DFT results

Ba<sub>12</sub>Ru<sub>2</sub>O<sub>15</sub> [C2/m] was studied in DFT-r2SCAN, where its mass density equals 6.22 g/cm^3, its E<sub>hull</sub> (compound itself excluded from the hull) equals 11 meV per atom, its atomization energy per atom equals 5.28 eV per atom and its density of states at the Fermi level equals 0.04 per eV per atom.
Within DFT-r2SCAN, the (100) surface of TiPd4Zn3 [P21/m] is found to have a surface energy of 1.45 J/m2.
Within BEEF-vdW, NaGaSi<sub>2</sub>O<sub>6</sub> [Pbca] is found to have a mass density of 3.73 g/cm^3.
LiBaAlTe3 [Cmcm] was studied in DFT-r2SCAN, where its mass density equals 4.81 g/cm^3, its E<sub>hull</sub> (compound itself excluded from the hull) equals 67 meV per atom and its atomization energy per atom equals 3.55 eV per atom.